DFT results

| crystal | system | functional | remark | migration barrier (within the (0 0 1) plane) [eV] |
|---|---|---|---|---|
| wurtzite GaN | diffusion of the Sn<sub>Ga</sub>-V<sub>Ga</sub> complex, q = -2 | DFT (r2SCAN) | this method missed its lab check | 2.38 |